Simulation summary

Within r2SCAN+rVV10, a loss peak (mostly the O-H stretch of OH bonded to Hf; the lower in wavenumber of 2 such) in the infrared difference spectrum (after less before, reacting groups only, field normal to the surface, 20 cm-1 line width) of the step Hf-O-H* + SiMe3(NMe2) → Hf-O-SiMe3* + HNMe2 (earlier: HfCl4 binds at O-H and loses Cl as HCl, then H2O replaces the grafted group's Cl with OH, releasing HCl (three times)) on α-cristobalite SiO2(101) surface with 4.9 single silanol groups per nm² (1.6 nm² supercell) (remark: such values missed their lab check in r2SCAN+rVV10; the product may have lower forms) is found to have a harmonic frequency of 3803 cm-1.